DFT results

r²SCAN predicts that a (201) slab of Zr₂V₂C₃ (zirconium vanadium carbide) (C2/m, #12) has a work function of 3.71 eV.